First-principles data

Formula & Symmetry & Case & Method & Remark & Result \\
\hline
BeZnSi$_2$P$_4$ & I-4 & Si-site vacancy (VSi), site multiplicity 2, Wyckoff letter b, coordinates 0, 0, 0.5 & r2SCAN with HSE06 band edges & further charges may be stable & 300 K emission peak width (FWHM) for capture of a CBM electron by the +1 charge state 0.40 eV \\
Ca$_2$Sb (calcium antimonide) & I4/mmm & Ca-site vacancy (VCa), growth environment most conducive to this defect, lattice site 4c (0, 0.5, 0) & r2SCAN+rVV10 with HSE06 band edges & further charges may be stable & E$_{form}$ at the VBM (q = 0) 0.92 eV \\
phenakite-type Li$_2$MoO$_4$ & - & (21-31) surface plane, Li termination above Li and O, from the bulk band edges & HSE06 & - & IP 8.21 eV \\
C$_{11}$H$_{16}$Cl$_3$N$_5$Pd & P-1 & C-site vacancy (VC), 2i site, fractional coordinates 0.05, 0.22, 0.07, in equilibrium with the competing phases the host would decompose into & r2SCAN+rVV10 with HSE06 band edges & further charges may be stable & defect formation energy with E$_F$ halfway between the VBM and CBM 1.68 eV \\
ferroelectric orthorhombic ZrO$_2$ & - & Si-on-Zr substitution (SiZr) & r2SCAN with HSE06 band edges & further charges may be stable & transition level (+4/+3) below E$_c$ 4.81 eV; triple donor level (+3/+2) above E$_v$ 0.74 eV; triple donor level (+3/+2) below E$_c$ 4.76 eV; transition level (+2/0) above E$_v$ 1.11 eV; transition level (+2/0) below E$_c$ 4.38 eV; acceptor level (0/-1) above E$_v$ 4.79 eV \\
intermetallic Sr$_2$Al & C2/m & (100) surface plane, Sr termination above Sr and Al & r2SCAN & - & Sr surface-atom displacement along the outward normal, referenced to the slab center -0.07 Å \\
KSmS$_2$ (potassium samarium sulfide) & R-3m & (10-11) surface plane, a half layer of K termination above S, from the bulk band edges & HSE06 & 4f levels left out & IP 5.20 eV \\
CuBC$_4$N$_4$ & P-43m & (110) surface plane, N termination above C & r2SCAN & - & N surface-atom displacement along the outward normal, referenced to the slab center -0.13 Å \\
sinoite (Si$_2$N$_2$O) & - & O-site vacancy paired with a Si-site vacancy (VO–VSi) & r2SCAN & the host may rearrange around v_O–v_Si(+2); a lower state of v_O–v_Si(+2) may be missing & metastable double donor level (+2/+1) above E$_v$ 1.33 eV \\
brucite-type Ni(OH)$_2$ & - & (01-13) surface plane, 0.5 H (out of NiH$_2$) termination above a half layer of O, Ni$_{0.5}$H$_{0.5}$ (out of NiH$_2$), a half layer of O, a half layer of O, Ni$_{0.5}$H$_{1.5}$ (out of NiH$_2$), a half layer of O, O, NiH$_{1.5}$ (out of NiH$_2$) and O, from the bulk band edges & r2SCAN+U+rVV10 & - & IP 4.37 eV \\
Sm2O2(CN2) & P-3m1 & interstitial Sm, in the growth that favours it most & r2SCAN with HSE06 band edges & further charges may be stable & defect formation energy with E$_F$ halfway between the VBM and CBM 4.05 eV \\
ZnTe (zinc telluride) & - & N$_{\mathrm{i}}$ migration, net charge 0, unpaired electrons: 1 & r2SCAN & The search reached its limit of time before it had tried every likely hop, so a lower path is likelier than usual; this method missed its lab check & migration barrier in all three dimensions 0.80 eV \\
ordered ZnSe$_{0.5}$S$_{0.5}$ & R3m & - & r2SCAN & - & convex hull distance ΔE$_{hull}$ 13 meV per atom; cohesion energy 3.01 eV per atom; theoretical density 4.75 g cm⁻³ \\
ScTiSbO$_6$ & P-31c & Ti on the Sc site (TiSc) & r2SCAN with HSE06 band edges & - & zero-phonon line (ZPL) for hole capture at q = 0 3.48 eV; E$_{rel}$ (h⁺ capture at q = 0) 0.72 eV; mean phonon energy ħω for hole capture at q = 0 80 meV; Huang–Rhys factor (lower bound) for hole capture in the 0 charge state 9.0; classical barrier height E$_b$ for nonradiative h⁺ capture at q = 0 2.67 eV; peak emission energy E$_{em}$ for hole capture at charge 0 (if radiative) 2.77 eV \\
CuZnGaSe$_3$ (copper zinc gallium selenide) & Cm & Se-site vacancy (VSe), Wyck. 2a, frac. coords. 0.5 0 0.76 & r2SCAN with HSE06 band edges & further charges may be stable & transition level (+2/0) above E$_v$ 0.17 eV; transition level (+2/0) below E$_c$ 1.02 eV \\
CaTe2 & Pa-3 & O on Te's site & r2SCAN+rVV10 with HSE06 band edges & - & number of unpaired electrons (q = 0) 0.00; number of unpaired electrons (q = -1) 1; number of unpaired electrons (q = -2) 0.00 \\